{"compound": "Co2PdBi", "space_group": "P4/nmm", "method": "r2SCAN+rVV10", "formation energy [eV/atom]": 0.17}